Calculated properties

- Cs2Sn2O3 (I213): the study of doping limits (r2SCAN, against HSE06's band edges) Fermi-level limit for hole doping, measured upward from the top of the valence band -0.63 eV, n-type Fermi-level limit below EC 0.06 eV